First-principles data

## wurtzite GaN (P63mc), interstitial O, net spin 1 μB at charge +1 and 0 μB at charge 0
DD-r2SCAN + one-dimensional multiphonon theory with HSE06 coupling results
remark: the same atoms are lower as another defect; from an extrapolated curve; such values missed their lab check badly, and real capture can be far faster
hole capture cross section by direct multiphonon emission at 300 K for the defect in charge state 0: 5.7e-15 cm²

## N-doped amorphous Ga-Zn-O (one N_O, Ga:Zn = 2:1), in place of an O atom that had three Ga nearest neighbors at 1.84, 1.86 and 1.87 Å
HISS results
remark: a learned potential made the glass; not checked against measurements, and a related check on crystals missed; one site in one model
transition level ε(-/+) measured down from the CBM: 2.08 eV
transition level ε(-/+) measured from the VBM: 2.19 eV

## Al2O3/Ga-terminated GaSb(001), Al atom (bonded to 4 O at 1.71 to 1.81 Å; 1.9 Å into the amorphous Al2O3 from the interface) in a stack
r2SCAN ΔSCF on HSE06 geometries results
remark: atoms' shifts narrowly missed their lab check; one small model of the interface; the frozen core made Al's shifts 12% off in test molecules
Al 2p core-level shift with respect to the mean binding energy in the a-Al2O3 interior: -0.74 eV

## Ge(100)-(2×1), with one H on each dimer atom, etch step (*Ge)2(*GeH)GeH + CF2(g) → (*Ge)(*GeH)GeH-CF2-*Ge (CF2 inserting into the Ge-Ge back bond), 1.28 nm² cell
transition-state theory on r2SCAN+rVV10 results
remark: this method missed its lab check on barriers
decadic logarithm of the barrier-crossing frequency per vacant site in s⁻¹ from the gas at 1 Torr and 25 °C: -3.3
decadic logarithm of the barrier-crossing frequency per vacant site in s⁻¹ from the gas at 1 Torr and 250 °C: -1.5
decadic logarithm of the barrier-crossing frequency per vacant site in s⁻¹ from the gas at 1 Torr and 600 °C: -0.3
common logarithm of the rate coefficient in s⁻¹ for crossing the barrier from the adsorbed state at 25 °C: 4.2
common logarithm of the rate coefficient in s⁻¹ for crossing the barrier from the adsorbed state at 250 °C: 7.1

## β-Ga2O3(010) slab in vacuum (10 cation layers, bulk space group C2/m), H2O adsorbed on both surfaces at 10 per 69 Å² each, indexed to lattice parameters 12.2, 3.0 and 5.8 Å
LDA on r2SCAN+rVV10 geometries results
remark: not checked against measurements; some molecules are loosely bound and turn easily; sensitive to the arrangement of H
absolute electrostatic potential energy difference between the vacuum regions on either side of the slab: 0.00 eV

## Si0.5Ge0.5(100)-2×1 with one H saturating the dangling bond of each dimer atom, etch step (*Ge)(*GeH)(*Si)SiH + HCl(g) → (*Ge)(*GeH)SiHCl + *SiH (HCl breaking the Si-Si back bond), Si site with initial bond lengths Si–H 1.49 Å, Si–Si 2.36 Å, Si–Ge 2.40 and 2.45 Å, cleavage of the 2.36 Å bond, 1.22 nm² surface cell
r2SCAN+rVV10 results
remark: one random arrangement of the alloy
ΔZPE_ads (before reaction): 0.03 eV
zero-point vibrational energy (ZPVE) contribution to the reaction energy from isolated reactants to product: 0.07 eV

## NH3 adsorbed on bare α-Al2O3(0001), coverage 0.73 per nm², intact
HSE06-D3//r2SCAN+rVV10 results
energy of adsorption, negative when adsorption is favorable: -1.84 eV

## electron-impact cracking of CHFClI gas to CFClI⁺ + H + 2e⁻
PBE0-D3(BJ)//ωB97X-D3(BJ) results
0 K thermochemical limit for the reaction: 11.80 eV

## InF3(01-12) surface, reaction In* + 3 F* + 2 HI(g) → In vacancy + InFI2(g) + 2 HF(g) at a top In atom (originally bonded to 6 F), surface unit cell of 1.17 nm²
HSE06-D3(BJ)//r2SCAN+rVV10 results
remark: r2SCAN+rVV10 missed its lab check on which materials etch
energy change of the overall reaction per etched atom: 2.63 eV

## reaction Ru(EtCp)(dmpd)* + H* → Ru(EtCp)* + Hdmpd* on Ru(0001) precovered with 10.1 H per nm², 1.59 nm² cell, Hdmpd: 2,4-dimethyl-1,3-pentadiene, dmpd: 2,4-dimethylpentadienyl
harmonic transition-state theory on r2SCAN+rVV10//rev-vdW-DF2 results
remark: the same calculation in rev-vdW-DF2 missed its lab check on clean surfaces' barriers; the barrier may be too high, as the path starts above the reactants' lowest state; the search may have missed a lower arrangement of the layer; the path may rise further; only an estimate, as no saddle converged; may be too fast, as any rise to the separated fragments isn't counted
log₁₀(k1/s⁻¹), forward step, per site with θ = 1 for each adsorbed reactant, T = 200 °C: -0.8
log₁₀(k1/s⁻¹), forward step, per site with θ = 1 for each adsorbed reactant, T = 300 °C: 1.7
log₁₀(k1/s⁻¹), forward step, per site with θ = 1 for each adsorbed reactant, T = 400 °C: 3.5

## outward diffusion of O at the ferromagnetic Co(0001) surface, O areal density 2.1 nm⁻², from the energetically preferred site 2.15–4.3 Å below the surface to that in the top 2.15 Å
BEEF-vdW on rescaled rev-vdW-DF2 geometries results
ZPE-uncorrected overall barrier: 1.62 eV

## formation of the IrCl⁺/O⁻ ion pair in electron collisions with free IrOCl molecules
r2SCAN-D4//ωB97X-D3(BJ) results
remark: not checked against measurements
0 K thermochemical limit for the reaction: 13.10 eV

## a-Co20Si80, melt-and-quench structure, atoms held fixed
PBEsol + Kubo-Greenwood results
remark: the same calculation in r2SCAN missed its lab check on glasses; such Si-rich glasses come out far too low; not fully relaxed; a learned potential made the glass
residual electrical resistivity: 196 uOhm cm

## bare Cu(111), surface Cu atom (bonded to 9 Cu, and to Cl of the adsorbate; level with the adsorbate-free surface's top heavy atom; one of 6 alike) beside reacted SO2Cl2 (split into O2S (on Cu) and 2 × Cl (on Cu)), coverage 1.14 per nm²
r2SCAN ΔSCF on r2SCAN+rVV10 geometries results
remark: its lab check passed, but had no case like this; other products may be lower
Cu 2p3/2 core-electron binding energy (CEBE) from EF on a scale anchored to one measured line: 932.58 eV
Cu 2p3/2 relative binding energy (substrate line set to zero): -0.23 eV
ΔBE_initial(Cu 2p3/2) vs. substrate peak: -0.37 eV
core-hole screening contribution to the Cu 2p3/2 BE shift relative to the substrate signal: 0.14 eV

## unimolecular decomposition of AsH2I(g) to AsH2(g) and I(g)
B2GP-PLYP-D3(BJ)//ωB97X-D3(BJ) results
remark: not checked against measurements
BDE at 0 K: 2.02 eV

## YNiGe (Pnma), relaxed using the r2SCAN functional, b the shortest axis and c the longest
PBEsol + Boltzmann transport with a constant relaxation time results
remark: the same calculation in r2SCAN missed its lab check on Hall coefficients for a constant mean free path
weak-field ordinary Hall coefficient at 295 K with the magnetic field along the a axis: 6.29 ×10⁻¹⁰ m³/C
ordinary Hall effect (OHE) coefficient in a weak b-axis magnetic field at 295 K (negative for electrons): 0.418 ×10⁻¹⁰ m³/C
initial slope dρ_H/dB of the ordinary Hall resistivity at 295 K for B ∥ c (negative if electron-like): 3.32 ×10⁻¹⁰ m³/C
ordinary ⟨RH⟩ (295 K, B → 0, orientation average): 3.34 ×10⁻¹⁰ m³/C

## H/Si(001)-(2×1) (fully covered apart from the reacting sites), band of the antisymmetric B-H stretch of BH2 bonded to Ge and Si (one mode per cell) at the reacting site after the step B2H6(g) → BH3* + BH3(g) (at the two atoms of one dimer (bare Si and bare Ge)), 2.4 nm² supercell
PBEsol results
remark: the product may have lower forms
harmonic normal-mode frequency: 2563 cm-1

## toluene adsorbed on α-cristobalite SiO2(101) with 4.9 single silanols per nm², undissociated, 0.61 molecules/nm²
ωB97M-V//r2SCAN+rVV10 results
remark: the same calculation in r2SCAN+rVV10 missed its lab check
energy of adsorption, negative when adsorption is favorable: -0.68 eV

## amorphous multicomponent oxide with In, Ga and Zn cations in a mole ratio of 2:1:1, O atom (bonded to 2 In and 2 Zn; 2.80 Å from the defect) at an O vacancy (charge +2; the missing O was bonded to 2 In and 1 Ga; nearest metals In at 2.2 Å, Ga at 2.7 Å, Zn at 2.7 Å, In at 2.7 Å and Zn at 3.0 Å)
HSE06 on r2SCAN geometries results
remark: such values missed their lab check; a learned potential made the glass
C_Q (e²qQ/h) of ¹⁷O: -2.79 MHz

## a-HfO2 (6.7 OH/nm²), O atom (in C5HF6O2; bonded to C, and to Hf of the surface) of reacted hexafluoroacetylacetone (enol) (split into C5HF6O2 (on Hf) and H (on O)), surface coverage 0.84 nm⁻²
r2SCAN ΔSCF on r2SCAN+rVV10 geometries results
remark: not checked against measurements; one small patch, and a learned potential made the glass; other products may be lower
core-level O 1s binding-energy shift (relative to O bonded to C in gaseous Hhfac): -2.49 eV
initial-state part of the O 1s shift (relative to O bonded to C in gaseous Hhfac): -1.20 eV
final-state (screening) part of the O 1s shift (relative to O bonded to C in gaseous Hhfac): -1.29 eV

## [In(H2O)6]³⁺ + CH3S⁻ ⇌ [In(CH3S)(H2O)5]²⁺ + H2O in water, ligand, in any protonation state: methanethiolate
r2SCAN-D4/SMD//B3LYP-D4 with 12 explicit outer waters results
remark: the same calculation in ωB97M-V/SMD missed its lab check; the method's mean absolute error on like measurements is 1.9 log units; a structure keeps a stray imaginary mode
binding constant expressed as log10 K at 25 °C: 11.3

## loss of one Cl atom from adsorbed SiHCl2 to the surface, forming SiHCl* and Cl*, on Si-terminated TaSi2(10-12)
harmonic transition-state theory on rev-vdW-DF2 results
remark: this method missed its lab check on barriers
log10 of the forward rate constant in s⁻¹ at 200 °C: 10.1
log10 of the forward rate constant in s⁻¹ at 300 °C: 10.5
log10 of the forward rate constant in s⁻¹ at 400 °C: 10.8
base-10 logarithm of the per-site reverse rate constant in s⁻¹ at 300 °C and unit coverages: 5.7

## aqueous conversion of [Ba(C2O4)(H2O)8] (tricapped trigonal prismatic, singlet, ligand bound by 1 carboxyl O) to [Ba(C2O4)(H2O)5] (capped trigonal prismatic, singlet, ligand bound by 2 carboxyl O), balanced by liquid water; ligand, in any protonation state: oxalate
PBE0-D3(BJ)/SMD//B3LYP-D4 with no outer waters results
remark: not checked against measurements
standard free energy change ΔG° at 25 °C: -16.5 kJ mol⁻¹

## OH adsorbed on bare hexagonal La2O3(0001), coverage 0.83 per nm², intact
RPBE-D3//r2SCAN+rVV10 results
remark: not checked against measurements
energy of adsorption, negative when adsorption is favorable: -1.44 eV

## gaseous SeCl(NMe2), name: chloro(dimethylamido)selenium
ωB97M-V//ωB97X-D3(BJ) results
remark: not checked against measurements
IP_vert: 8.78 eV
first adiabatic ionization energy: 8.15 eV
adiabatic electron affinity (anion is a weakly bound complex of fragments): 1.64 eV

## amorphous gallium-zinc oxide (1:2 Ga:Zn), Ga atom (neighbours O at 1.80, 1.87, 1.88 and 1.88 Å; nearest metal Zn at 2.99 Å; 4.92 Å from the defect) at an O vacancy (charge +1; the missing O was bonded to 3 Ga; nearest metals Ga at 1.6 Å, Ga at 1.9 Å, Ga at 2.4 Å, Zn at 3.5 Å and Zn at 3.7 Å)
LAK on r2SCAN geometries results
remark: a learned potential made the glass; this form is never the stable one in HSE06
s-projected atomic spin population (PAW sphere): 0.002 electrons
p-projected spin density integrated over the atomic PAW sphere: 0.003 electrons
d-orbital spin population in the atom's PAW sphere: 0.001 electrons

## amorphous Si3N4, surface groups: 4.3 NH2/nm² + 4.3 NH/nm², HfCl4 adsorbed on a full inhibitor layer of butanal (bound by butanal → C4H8O*; 0.9 per nm²), 1.16 nm² surface unit cell
transition-state theory on optB88-vdW//r2SCAN+rVV10 results
remark: not checked against measurements; one patch of a glass that a learned potential made; the slab has a lower form; with estimated vibrations
Arrhenius desorption activation energy of the intact molecule at 250 °C: 1.86 eV
log10[k_des,mol (s⁻¹)] at 150 °C: -3.4
log10[k_des,mol (s⁻¹)] at 250 °C: 0.9
log10[k_des,mol (s⁻¹)] at 350 °C: 3.7

## gaseous Pd(O2CH)⁺, singlet, cation of: (formato)palladium
B2GP-PLYP-D3(BJ)//ωB97X-D3(BJ) results
remark: spin-contaminated
S–T gap E_triplet − E_singlet (without ZPVE): 0.28 eV

## CuAl2 (I4/mcm), Ag on the Al site (Ag_{Al}), element-rich limits at μi = μi(pure element) or where a vacancy formation energy reaches zero, other compounds neglected
r2SCAN results
remark: not checked against measurements
solution energy of Ag under Cu-rich conditions, relative to bulk Ag: 0.41 eV
solution energy of Ag under Al-rich conditions, relative to bulk Ag: 0.65 eV

## hydroxylated bixbyite In2O3(111) (3.4 bridging OH nm⁻²), reaction O-H* + O-Sn(NMe2)3* → (O)2Sn(NMe2)2* + HNMe2 (later ligand exchange; following O-H* + Sn(NMe2)4 → O-Sn(NMe2)3* + HNMe2; the grafted Sn is bonded to one O of the surface), surface cell area 1.78 nm²
rev-vdW-DF2//r2SCAN+rVV10 results
remark: not checked against measurements
energy change of reaction to the separated products at the most favorable site identified: 1.94 eV
ΔE(ads. products), pre-desorption reaction energy: 0.82 eV

## 3C-SiC (F-43m) with N on 0.926% of the C sites (4.5×10²⁰ cm⁻³), periodic array of neutral dopants, at the undoped r2SCAN lattice, no spin-orbit coupling
TASK on r2SCAN geometries results
remark: the same calculation in HSE06 missed its lab check
calculated shift in bandgap energy from the undoped to the doped crystal (host-like band edges): -0.017 eV

## formation of the Zn(O2CH)⁺/Cl⁻ ion pair in electron collisions with free ZnCl(O2CH) molecules
ωB97M-V//ωB97X-D3(BJ) results
remark: not checked against measurements
0 K thermochemical limit for the reaction: 9.08 eV